Formula	Space group	Method	Result
Cs₂CdGeTe₄	I-42m	HSE	volume per atom 39.9 A^3/atom
Ti₂InAl	P4/mmm	PET-OMAD-S (machine-learned potential)	Hill-averaged shear modulus GH 55.03 GPa; Young's modulus E in the Hill approximation 141.1 GPa; elastic tensor component C11 184.8 GPa; elastic tensor component C12 62.45 GPa; elastic tensor component C13 83.15 GPa; elastic tensor component C33 146.8 GPa